Formula & System & Functional & Remark & E_seg relative to the most stable site in bulk Rh (negative if bound) [eV] \\
\hline
interstitial C at the asymmetric 35.4° grain boundary (1 -4 1)/(-11 -4 5) (Σ27) in fcc Rh & site ranked 117 of 129 from the most stable by a learned potential, 1.09 solute atoms per nm² & PBEsol & not checked against measurements & 0.87 \\